First-principles data

crystal; symmetry; case; method; remark; result
V3ScLuO8; Cm, #8; -; vdW-DF; -; "mean density of states in a window of roughly ±0.4 eV centred on EF 0.477 states/eV per atom; spin polarisation near the Fermi level 95.48 %; maximum spin magnetic moment on a single atom 1.619 μB"
RuRhZnSn; F-43m; Ga substituting for Zn, 1 in 8; hybrid DFT (HSE06); -; mean density of states in a window of roughly ±0.4 eV centred on EF 0.218 states/eV per atom
RhIr4Mo5; P4/mmm, #123; tungsten incorporated on the molybdenum sublattice (site 2 of 3), doped with 20% tungsten; hybrid DFT (HSE06); -; mean density of states in a window of roughly ±0.4 eV centred on EF 0.382 states/eV per atom
Mg2ScZn; F-43m; neutral Sc-on-Mg antisite (next to 4 Mg and 4 Zn), 32-atom cell; DFT (PBEsol); -; mean density of states in a window of roughly ±0.4 eV centred on EF 0.487 states/eV per atom
Ta2CrRu; Fm-3m; Au substituting for Ru, 1 in 8; r2SCAN+rVV10; -; mean density of states in a window of roughly ±0.4 eV centred on EF 0.419 states/eV per atom
Ni6PtCo; P4/mmm, #123; neutral platinum-on-cobalt antisite defect, supercell of 32 atoms; DFT (PBEsol); -; "mean density of states in a window of roughly ±0.4 eV centred on EF 1.413 states/eV per atom; spin polarisation near the Fermi level -55.67 %; total magnetic moment per cell 22.18 μB; maximum spin magnetic moment on a single atom 1.846 μB"
AuLaGe; P6_3/mmc, #194; -; DFT (PBEsol); -; mean density of states in a window of roughly ±0.4 eV centred on EF 0.542 states/eV per atom
VTi2Ta3C6; P-1, #2; -; DFT (r2SCAN); -; mean density of states in a window of roughly ±0.4 eV centred on EF 0.344 states/eV per atom
CaScMg4Cu4; P-1; -; DFT-LDA; -; mean density of states in a window of roughly ±0.4 eV centred on EF 0.514 states/eV per atom
MgLa2CBi; P4/mmm; Cd substituting for Mg, 1 in 6; r2SCAN+SOC; -; mean density of states in a window of roughly ±0.4 eV centred on EF 0.426 states/eV per atom
InRh3Mg2; P4/mmm, #123; -; LDA+SOC; -; mean density of states in a window of roughly ±0.4 eV centred on EF 0.544 states/eV per atom
NbTa2HfC4; Pmm2, #25; tin incorporated on the tantalum sublattice (site 2 of 2), 1/8 substitution; DFT-LDA; -; mean density of states in a window of roughly ±0.4 eV centred on EF 0.298 states/eV per atom
TaSi2; P3_212, #153; molybdenum incorporated on the silicon sublattice, 1/18 substitution; mBEEF; -; mean density of states in a window of roughly ±0.4 eV centred on EF 0.338 states/eV per atom
W2V2S7Se; P1; Ta substituting for V (site 1 of 2), 1 in 4; r2SCAN+D3(BJ); -; "mean density of states in a window of roughly ±0.4 eV centred on EF 0.172 states/eV per atom; spin polarisation near the Fermi level -52.38 %; total magnetic moment per cell 3.738 μB; maximum spin magnetic moment on a single atom 1.083 μB"
NiCo4Fe3B4; Cm, #8; ruthenium incorporated on the iron sublattice (next to 4 B, 5 Co, 3 Fe and 3 Ni), 1/9 substitution; hybrid DFT (HSE06); doubtful: the cell isn't fully relaxed; "mean density of states in a window of roughly ±0.4 eV centred on EF 0.231 states/eV per atom; spin polarisation near the Fermi level -3.83 %; total magnetic moment per cell 46.02 μB; maximum spin magnetic moment on a single atom 3.237 μB"
Ge5Si3C6; Cm, #8; arsenic incorporated on the silicon sublattice (site 3 of 3), 1/9 substitution; r2SCAN+SOC; -; mean density of states in a window of roughly ±0.4 eV centred on EF 0.141 states/eV per atom